Within DFT (LDA), Te2Se in P63mc, no. 186 (uniaxial strain ε = +1% along [1-100]) (remark: without LO-TO splitting) is found to have a maximum zone-center phonon frequency (no LO-TO splitting) of 194 cm-1.
Within DFT (r2SCAN), SnHgCu2Se3Te in Cm, no. 8 is found to have a heat of formation of -0.3 eV atom⁻¹.
Within HSE12s, AlCo2Ge in P4/mmm, no. 123 (at the lattice parameters of Co2AlSi) is found to have a D(E) averaged from about 0.2 eV below to about 0.2 eV above EF of 0.219 states/eV per atom, a spin polarisation in the vicinity of the Fermi level of -15.69 % and a maximum spin magnetic moment on a single atom of 1.145 Bohr magnetons.
Within r2SCAN0, Cd2MgSeTe2 in Imm2 is found to have a theoretical energy band gap of 2.8 eV.
Y4SnN2S in P-6m2 was studied in HSEsol, where its average volume per atom equals 19 Å^3/atom.
PtAg3 in Pm-3m was studied in r2SCAN+D3(BJ)-ATM+SOC, where its average volume per atom equals 16 Å^3/atom.
Within HISS+SOC, SrBa2NSb in P4/mmm, no. 123 (at the lattice parameters of Ba2SrNBi) is found to have a theoretical Eg (direct) of 0.620 eV.
Within RPA@r2SCAN, SnKP in R3m, no. 160 is found to have a heat of formation of -0.4 eV atom⁻¹.
TaRuPtPd in Pmmm was studied in PET-MAD-S 1.6 (machine-learned potential), where its G_Hill equals 128.4 GPa, its isotropic Young's modulus in the Voigt–Reuss–Hill (VRH) scheme equals 324.2 GPa, its ν (Hill average) equals 0.262, its longitudinal wave speed cL in a polycrystal equals 4.980 km/s, its transverse elastic wave velocity in the polycrystal equals 2.828 km/s and its Debye temperature from elastic constants equals 378.9 K.
Within DFT (r2SCAN), Zr3In in Pm-3n is found to have a heat of formation of -0.3 eV atom⁻¹.
AlB2P2As in Imm2, no. 44 was studied in DFT (PBEsol), where its G_Hill equals 78.85 GPa, its isotropic Young's modulus in the Voigt–Reuss–Hill (VRH) scheme equals 194.7 GPa, its ν (Hill average) equals 0.235, its HV (empirical estimate) equals 11.91 GPa, its longitudinal wave speed cL in a polycrystal equals 8.123 km/s and its transverse elastic wave velocity in the polycrystal equals 4.783 km/s.
NbGe2 in I4/mmm was studied in DFT (r2SCAN) (remark: without LO-TO splitting), where its maximum zone-center phonon frequency (no LO-TO splitting) equals 215 cm-1.
Within HSE12+SOC, MgLaRh4 in F-43m is found to have a theoretical energy band gap of 0.0 eV.
Ag2Au3Ba in P6/mmm, no. 191 was studied in DFT (r2SCAN) (remark: doubtful), where its a-axis lattice constant equals 5.809 angstrom, its c equals 4.570 angstrom and its mean distance d_avg of the 8 nearest atoms from the Au site equals 2.869 angstrom.
ordered Mg0.25Cd0.25Zn0.5 in I4/mmm, no. 139 was studied in hybrid DFT (HSE06), where its heat of formation equals 0.0 eV atom⁻¹.
Within hybrid DFT (HSE06), Ta4Cu3 in P6/mmm is found to have a bulk modulus B of 191 GPa.
Within BEEF-vdW, fluorite-type In2Au is found to have a D(E) averaged from about 0.2 eV below to about 0.2 eV above EF of 0.370 states/eV per atom, an avg. Fermi velocity vF of 11.35 10⁵ m/s, a Drude ħω_p (rms average over x, y and z) of 6.888 eV and a ⟨ρλ⟩ (orientational average) of 12.04 10⁻¹⁶ Ω m².
Within hybrid DFT (HSE06), AuSrBaP in F-43m, no. 216 is found to have a lowest zone-center optical phonon frequency (negative if imaginary) of 68.21 cm-1.
SrLi2Rb2P2 in R-3m, no. 166 was studied in MACE-MPA-0 (machine-learned potential), where its elastic stiffness coefficient c44 equals 2.74 GPa and its ν (Hill average) equals 0.332.
Within hybrid DFT (HSE06), V4NbSc in F-43m, no. 216 (remark: doubtful: the average over energy may be far from the value at the Fermi level itself, and can even change the other way) is found to have a D(E) averaged from about 0.2 eV below to about 0.2 eV above EF of 1.581 states/eV per atom.
Al2GaIn2N5 in I-4m2, no. 119 was studied in DFT (PBEsol), where its transverse elastic wave velocity in the polycrystal equals 3.802 km/s and its Debye temperature from elastic constants equals 544.5 K.
Within DFT (PBEsol), Nb2O5 in C2/m, no. 12 is found to have a heat of formation of -2.6 eV atom⁻¹. When Nb2O5 (monoclinic) is measured, the formation enthalpy is -1897 kJ/mol (298 K).
Within r2SCAN+SOC, LaCu3 in R-3m is found to have a heat of formation of -0.1 eV atom⁻¹.
Within r2SCAN+SOC, AlCuNiTi in P-6m2, no. 187 (at the lattice parameters of ZrNiCuAl) is found to have a D(E) averaged from about 0.2 eV below to about 0.2 eV above EF of 0.665 states/eV per atom.